{"formula": "Ti3Ga", "sg": "I4/mmm", "xc": "r²SCAN", "density [g/cm³]": 5.43}
{"formula": "Lu3SnN", "sg": "Pm-3m, no. 221", "xc": "r²SCAN", "bulk modulus [GPa]": 106}